The (10-11) surface of rubidium oxide (Rb$_2$O) in R-3m, no. 166 (d$_{slab}$ = 7.3 Å) was studied in GGA-PBEsol, where its EA equals 1.36 eV.
Within DFT-LDA, a neutral selenium monovacancy in a sheet of Ge$_2$SSe (periodic cell with 32 atoms) (remark: doubtful) is found to have an EA of 3.86 eV.
Within GGA-PBE, the (11-20) surface of delafossite AgAlO$_2$ in R-3m, no. 166 (d$_{slab}$ = 7.3 Å) is found to have an EA of 3.82 eV.
A sheet of In3Sb3Se2STe6 was studied in GGA-PBEsol (remark: doubtful), where its EA equals 5.03 eV.
Within GGA-PBE, the (11-20) surface of ZnSiN$_2$ in R3m, no. 160 (d$_{slab}$ = 4.6 Å) is found to have an EA of 4.51 eV.
A two-dimensional structure of 4H-SnS$_2$ in P6$_3$mc, no. 186 (N = 2 layers) was studied in r2SCAN+rVV10, where its EA equals 5.28 eV. In experiments on SnS2 (P-3m1), the electron affinity is 4.16 eV (single crystal, 300 K, slight surface contamination, possible band bending, XPS and IPES).
The (110) surface of chalcopyrite MgSiAs2 in I-42d (10.5 Å film) was studied in revPBE+D3(BJ), where its EA equals 3.96 eV.
Within DFT-LDA, the (11-20) surface of AsP in R3m, no. 160 (d$_{slab}$ = 5.4 Å) is found to have an EA of 4.92 eV.
The (11-20) surface of In$_2$AlSb$_2$As in P3m1, no. 156 (d$_{slab}$ = 6.6 Å) was studied in GGA-PBEsol, where its EA equals 4.66 eV.
Within r2SCAN+rVV10, a two-dimensional structure of HfSSe in C2/m, no. 12 (N = 3 layers) is found to have an EA of 5.07 eV.
Within HSE06@PBE, the (010) surface of monoclinic ZrO$_2$ (d$_{slab}$ = 5.2 Å) is found to have an EA of 1.36 eV. As measured, ZrO2 (phase not stated) has an electron affinity of 2.4 eV.
The (010) surface of lead zirconium titanium oxide (Pb$_2$ZrTiO$_6$) in Amm2, no. 38 (d$_{slab}$ = 16.0 Å) was studied in DFT-LDA, where its EA equals 3.52 eV.
A two-dimensional structure of In$_3$Al$_2$GaS$_3$Se$_3$ was studied in DFT-LDA (remark: doubtful), where its EA equals 3.78 eV.
The (11-20) surface of indium gallium nitride (InGaN$_2$) in P3m1, no. 156 (d$_{slab}$ = 10.1 Å) was studied in PBE+D4, where its EA equals 4.58 eV.
Within GGA-PBEsol, a sheet of SnPt2S2Se4 in C2 (2 layers) is found to have an EA of 4.52 eV.
Within r2SCAN+D3(BJ), the (010) surface of LaSbO4 in Pbcn (12.9 Å film) is found to have an EA of 1.96 eV.
A sheet of Hf4ZrSe10 in C2/m (2 layers) was studied in r2SCAN+D3(BJ), where its EA equals 5.06 eV.
Within GGA-PBE, the (010) surface of Ga4PAs3 in Cm (10.1 Å film) is found to have an EA of 4.12 eV.
The (100) surface of Sc2Se2Te in I-4m2 (8.2 Å film) was studied in GGA-PBE, where its EA equals 5.08 eV.
Within HSE06@PBE, the (110) surface of rubidium potassium chloride (RbKCl$_2$) in P4/mmm, no. 123 (d$_{slab}$ = 16.4 Å) is found to have an EA of 1.07 eV.
A sheet of PbF4 in I4/mmm (2 layers) was studied in PBE0@PBE, where its EA equals 7.67 eV.
The (110) surface of beta-cristobalite SiO2 in I-42d (5.3 Å film) was studied in HSEsol, where its EA equals 2.87 eV. In the lab, SiO2 (amorphous) shows an electron affinity of 0.9 eV (300 K, approximate).
The (010) surface of gallium aluminum arsenide (Ga$_3$AlAs$_4$) in Cm, no. 8 (d$_{slab}$ = 4.1 Å) was studied in GGA-PBE, where its EA equals 3.67 eV.
Within r2SCAN meta-GGA, the (100) surface of Cd$_3$Se$_2$S in Imm2, no. 44 (d$_{slab}$ = 8.6 Å) is found to have an EA of 4.28 eV.